Calculated properties

Calculations on SmNiSi3 (Cmmm) with DFT (r2SCAN) yield a dNN(Ni–Si) of 2.27 Å and a dNN(Sm–Si) of 3.00 Å.
Calculations on K2NpPuS4 (P2/m) with r2SCAN+rVV10 yield an electron DOS mass mde of 6.4 m₀, a NC (300 K) of 4.1e+20 per cm³, an energy separation to the next conduction band of the same spin of 0.09 eV, an opposite-spin CB edge relative to the overall CB minimum of 0.86 eV, a mh* of 1.0 m₀ and a valence-band density-of-states effective mass of 1.5 m₀.
With hybrid DFT (HSE06), we obtain for RbIn2AcBr6 (R3) a calculated energy band gap of 3.91 eV.
With r2SCAN+rVV10, we obtain for C18H10S2 (P21/c) a hole band mass in a direction inclined at 13° to [100] of 0.63 m₀, a hole eff. mass (b direction) of 2.1 m₀ and an effective mass of holes at 13° to the ab-plane normal of 2.1 m₀.
Calculations on Sr2AuBi2 (C2/m) with r2SCAN+rVV10 yield a formation enthalpy of -0.84 eV atom⁻¹.
Calculations on AgCu2VSe4 (P-42m) with DFT (r2SCAN) yield a stiffness matrix element C11 of 69.3 GPa, a stiffness matrix element C12 of 17.9 GPa, a stiffness matrix element C13 of 16.0 GPa, a stiffness matrix element C33 of 56.4 GPa, a stiffness matrix element C44 of 10.4 GPa and a stiffness matrix element C66 of 18.4 GPa.
With r2SCAN+rVV10, we obtain for Na2CeThTe4 (P2/m) a mean Bader charge on sodium atoms of 0.85 e, a mean Bader charge on cerium atoms of 1.62 e, a mean Bader charge on thorium atoms of 1.92 e and a mean Bader charge on tellurium atoms of -1.31 e.
With r2SCAN+rVV10, we obtain for Ba4SbAsO (Cmcm) a dE_g/dP of -41.4 meV/GPa, a calculated hydrostatic deformation potential of the gap (dE_g/dlnV) of 1.67 eV, a calculated volume deformation potential of the minimum direct band gap of 1.67 eV and a bulk modulus B of 40.2 GPa.
With DFT (r2SCAN), we obtain for La3AuC (P21/m) an absorptive part of the interband relative permittivity at 0.5 eV of 60, an absorptive part of the interband relative permittivity at 0.75 eV of 44, an absorptive part of the interband relative permittivity at 1 eV of 28, an absorptive part of the interband relative permittivity at 1.25 eV of 19, an absorptive part of the interband relative permittivity at 1.5 eV of 17 and an absorptive part of the interband relative permittivity at 2 eV of 14.
Calculations on Ag5NpS5 (C2/m) with DFT (r2SCAN) yield a modulus of the Np atomic spin moment with SO coupling of 2.77 Bohr magnetons.
With DFT (r2SCAN), we obtain for Ca2InSn (P4/mmm) an electric field gradient (EFG) Vzz at calcium nuclei of 0.00 ×10²¹ V/m², an electric field gradient (EFG) Vzz at indium nuclei of 5.46 ×10²¹ V/m², an EFG asymmetry (In) of 0.00, an In quadrupolar coupling constant CQ (absolute value) of 102 MHz, a highest ν_NQR(In) of 17.0 MHz and an electric field gradient (EFG) Vzz at tin nuclei of -1.39 ×10²¹ V/m².
Calculations on NiAl2GeO6 (R3) with r2SCAN+U yield a shear modulus μ of 134 GPa, a Young's modulus of 338 GPa, a Poisson's ratio of 0.26, a ρ of 5.18 g/cm^3, a bulk modulus B of 237 GPa and a universal anisotropy factor AU of 0.14.
With DFT (r2SCAN), we obtain for Sr(OH)Cl (P63mc) a hole eff. mass (ab plane) of 17 m₀ and a hole eff. mass (c direction) of 5.7 m₀.
With DFT (r2SCAN), we obtain for (H3O)LiSO4 (Pna21) a stiffness matrix element C44 of 16.1 GPa, a stiffness matrix element C55 of 16.5 GPa and a stiffness matrix element C66 of 19.7 GPa.
Calculations on ScIr3B2 (P6/mmm) with DFT (r2SCAN) yield a N(EF) including spin-orbit coupling of 0.15 per eV per atom and a spin-orbit-corrected cohesive energy E_coh of 6.59 eV atom⁻¹.
Calculations on Tl2UO2S2 (C2/m) with r2SCAN+rVV10 yield a dNN(U–O) of 1.82 Å, a dNN(U–S) of 2.72 Å and a dNN(Tl–O) of 2.84 Å.